According to HSE06, NiCoRu2Ge4(010) [No. 8] (7.5 Å film) has a density of states within about 0.2 eV of the Fermi level of 0.318 states/eV per atom.
According to r²SCAN, the (001) surface of Ni2Cu13 [P-1] (13.9 Å film) has a density of states within about 0.2 eV of the Fermi level of 0.409 states/eV per atom.
At the PBEsol level, RuSrSi3(100) [No. 107] (4.2 Å film) shows a density of states within about 0.2 eV of the Fermi level of 0.681 states/eV per atom.
According to HSE06, the (001) surface of ScHf4N4 [I4/m] (9.0 Å film) has a density of states within about 0.2 eV of the Fermi level of 0.327 states/eV per atom.
According to PBEsol, the (110) surface of Ir8Pd [I4/mmm] (11.5 Å film) has a density of states within about 0.2 eV of the Fermi level of 1.155 states/eV per atom.
At the r²SCAN level, NbY4N5(100) [No. 79] (11.2 Å film) shows a density of states within about 0.2 eV of the Fermi level of 0.270 states/eV per atom.
At the r²SCAN+SOC level, the (001) surface of Ca3Pd2As4 [C2/m] (16.1 Å film) shows a density of states within about 0.2 eV of the Fermi level of 0.443 states/eV per atom.
According to HISS, AgLa2F8(010) [No. 12] (11.3 Å film) has a density of states within about 0.2 eV of the Fermi level of 0.425 states/eV per atom.
According to PBEsol, PdCo3Fe4(100) [No. 139] (3.8 Å film) has a density of states within about 0.2 eV of the Fermi level of 1.006 states/eV per atom, a spin polarisation near the Fermi level of -60.84 % and a largest spin moment on one atom of 2.945 μB.
According to HSE06, a (100)-oriented film of Al8Ru (about 13 Å thick ({110} on the underlying cubic axes)) has a density of states within about 0.2 eV of the Fermi level of 0.319 states/eV per atom.
At the r²SCAN level, BiNiTe(11-20) [No. 156] (8.0 Å film) (remark: doubtful) shows a density of states within about 0.2 eV of the Fermi level of 0.375 states/eV per atom.
At the PBEsol level, Cu4MgCa2(101) [No. 140] (12.0 Å film) shows a density of states within about 0.2 eV of the Fermi level of 0.484 states/eV per atom.
According to r²SCAN, the (100) surface of LaAg4Al2 [I4/mmm] (10.4 Å film) (remark: doubtful) has a density of states within about 0.2 eV of the Fermi level of 0.493 states/eV per atom.
According to PBEsol+SOC, Cr2As [No. 129] (remark: doubtful) has a density of states within about 0.2 eV of the Fermi level of 0.699 states/eV per atom, a largest spin moment on one atom of 1.424 μB and a largest orbital moment on one atom, in size of 0.006 μB. Measurements on Cr2As (P4/nmm) find an ordered moment of 1.34 μB (Cu2Sb type, for Cr, M(II) site).
At the vdW-DF-cx level, Sn4Pd2La3(010) [No. 12] (4.7 Å film) shows a density of states within about 0.2 eV of the Fermi level of 0.565 states/eV per atom.
At the WC level, Au3Pd3Mg(10-11) [No. 176] (7.6 Å film) shows a density of states within about 0.2 eV of the Fermi level of 0.340 states/eV per atom.
According to r²SCAN+D3(BJ)-ATM, Zr3N [No. 167] has a density of states within about 0.2 eV of the Fermi level of 0.754 states/eV per atom.
According to r²SCAN, the (110) surface of Ti4RuPd [P4/mmm] (8.6 Å film) has a density of states within about 0.2 eV of the Fermi level of 0.980 states/eV per atom.
According to r²SCAN, MnMgGe(100) [No. 129] (5.7 Å film) has a density of states within about 0.2 eV of the Fermi level of 0.537 states/eV per atom, a spin polarisation near the Fermi level of -13.71 % and a largest spin moment on one atom of 3.473 μB.
At the PBEsol level, HfAuCuZn [F-43m] shows a density of states within about 0.2 eV of the Fermi level of 0.353 states/eV per atom, a mean Fermi velocity of 5.958 10⁵ m/s, a shear modulus (Hill average) of 26.37 GPa, a Young's modulus (Hill average) of 74.83 GPa, an elastic constant C11 of 164.0 GPa and an elastic constant C12 of 147.9 GPa.
According to r²SCAN, the (100) surface of Rh3In [Pmmn] (6.8 Å film) has a density of states within about 0.2 eV of the Fermi level of 1.216 states/eV per atom.
According to optB88-vdW, a free-standing 2D crystal of SnGeIn4Te8 [No. 12] (1 layer) has a density of states within about 0.2 eV of the Fermi level of 0.275 states/eV per atom.
According to PBEsol, Cu6Ni5Rh(001) [No. 10] (12.3 Å film) has a density of states within about 0.2 eV of the Fermi level of 1.426 states/eV per atom, a spin polarisation near the Fermi level of -38.42 % and a largest spin moment on one atom of 0.434 μB.
According to r²SCAN, the (110) surface of IrRh2Ni2Al5 [P4/mmm] (6.2 Å film) has a density of states within about 0.2 eV of the Fermi level of 0.436 states/eV per atom.
According to r²SCAN, AlSr2O4(001) [No. 139] (12.4 Å film) has a density of states within about 0.2 eV of the Fermi level of 1.067 states/eV per atom.
At the HSE06 level, InMg2SrGe(100) [No. 107] (9.1 Å film) (remark: doubtful) shows a density of states within about 0.2 eV of the Fermi level of 0.322 states/eV per atom.
At the PBEsol level, Cr4W3V(110) [No. 123] (10.5 Å film) shows a density of states within about 0.2 eV of the Fermi level of 0.874 states/eV per atom.
At the HSE06 level, Al2Sc2La [No. 127] shows a density of states within about 0.2 eV of the Fermi level of 0.594 states/eV per atom.
At the HSE03 level, the (001) surface of cerium monoxide (CeO) [No. 225] (7.4 Å film) shows a density of states within about 0.2 eV of the Fermi level of 0.913 states/eV per atom.
At the r²SCAN level, Au2K2Cs(100) [No. 36] (10.3 Å film) shows a density of states within about 0.2 eV of the Fermi level of 0.508 states/eV per atom.
At the MS-PBEl level, W6NbTa5(001) [No. 71] (20.4 Å film) shows a density of states within about 0.2 eV of the Fermi level of 0.776 states/eV per atom.
At the HSE06 level, the (010) surface of Ca6AuZn5 [Cmmm] (15.3 Å film) shows a density of states within about 0.2 eV of the Fermi level of 0.600 states/eV per atom.